Simulation summary

formula, symmetry, case, theory, remark, result, measured
Ba2Sn3S8, C2/m, -, r2SCAN, -, magnetization M 0.00 μ_B/atom, -
rock-salt calcium telluride, Fm-3m, -, r2SCAN+rVV10, -, ΔEf -1.93 eV per atom, formation enthalpy = -272.1 kJ/mol
Ho5BTe4, I4, -, r2SCAN, -, ΔEf -1.34 eV per atom, -
YTh4, Immm, -, r2SCAN, -, magnetization M 0.00 μ_B/atom, -
LiMgBN2, I-4m2, -, HSE06, -, calculated energy band gap 3.84 eV, -
AuBe5-type ZrNi5, F-43m, -, r2SCAN, -, magnetization M 0.26 μ_B/atom, -
Mg4PdGa, I422, -, r2SCAN, -, G 22 GPa; modulus of elasticity 60 GPa, -
SnBi, I-4m2, face: (1 0 0), r2SCAN, on (100), potential of zero charge (r2SCAN) -0.56 V; EDL capacitance computed with the r2SCAN functional 14.2 μF/cm², -
ordered CdSiAs0.5P1.5, C2, (210) facet, r2SCAN+rVV10, -, surface formation energy 0.93 J/m2, -
Ir3Al5, C2/c, -, r2SCAN, -, magnetization M 0.00 μ_B/atom, -
1T-hafnium disulfide, P-3m1, -, vdW-DF3-opt2, -, ΔEf -1.64 eV per atom, -
Ag7AuTa4Nb4O24, I4mm, -, HSE06, -, calculated energy gap including spin-orbit interaction 2.60 eV; density 8.10 g/cc; energy above the convex hull of competing phases 84 meV/atom, -
Zn12TiGe5O24, P1, (10-2) facet, r2SCAN, -, surface formation energy 1.14 J/m2, -
Y3Mg3N, Fd-3m, neutral N vacancy, r2SCAN, -, change in net magnetic moment per vacancy 0.00 Bohr magnetons, -
SrHfO3, Pnma, -, DD-RSH-CAM with spin-orbit coupling, -, calculated Eg^dir − Eg (DD-RSH-CAM) 0.03 eV, -
TbPdAs, Pnma, -, r2SCAN, -, lowest antisite pair formation energy 2.90 eV, -
indium tantalate, C2/m, -, HSE06, -, calculated minimum direct energy gap 5.73 eV; calculated energy gap including spin-orbit interaction 5.18 eV, -
Ti2Cu3, P4/nmm, (101) surface, r2SCAN, -, surface formation energy 2.33 J/m2, -
Ni5Zn2Sb, Cmmm, -, r2SCAN, -, volume per atom 12.3 Å^3/atom, -
HfTa2C2, Immm, S in an interstitial position, r2SCAN, -, interstitial sulfur binding energy 1.22 eV; V(host + one S atom) − V(host) 9.9 Å³; S-induced change in net cell magnetic moment (one atom added) 0.00 Bohr magnetons, -
Th2FeAl4Ge2, I4/mmm, -, r2SCAN, -, bulk elastic modulus 93 GPa, -
Mn6Co5Ga, P3m1, -, r2SCAN, -, volume per atom 11.9 Å^3/atom, -
Hf3SnO8, P2, -, HSE06, -, HSE06 minimum same-k energy spacing from the lowest conduction band to the next near the conduction band minimum (up to 5 eV) 1.11 eV, -
Li12Pa3IrSe16, P1, -, r2SCAN, -, volume per atom 21.4 Å^3/atom, -
CuGaTeS, Cc, -, r2SCAN, -, ΔEf -0.49 eV per atom, -
cesium hexafluorouranate(V), R-3, (01-12) facet, r2SCAN+rVV10, -, surface formation energy 0.21 J/m2, -
V5Si4, Pnma, (101) facet, r2SCAN, -, electron work function 4.33 eV, -
columbite cadmium metaniobate, -, (110) facet, r2SCAN, -, surface formation energy 0.97 J/m2, -
AgMg2AlTe4, I-42m, (102) surface, the study of adsorption in HSE06+D4 (starting from r2SCAN+rVV10's structures), -, oxygen adsorption energy E_ads at the HSE06-D4 level 0.72 eV; sulfur adsorption energy E_ads at the HSE06-D4 level -0.07 eV; HSE06-D4 adsorption energy of O relative to that of S 0.793 eV, -
Zr2Pt, I4/mcm, -, r2SCAN, -, magnetization M 0.00 μ_B/atom, -
chalcopyrite BeGeP2, -, -, HSE06, -, calculated minimum direct energy gap 1.90 eV, -
Ni6AlSi, Fm-3m, -, r2SCAN, -, G 108 GPa; modulus of elasticity 279 GPa, -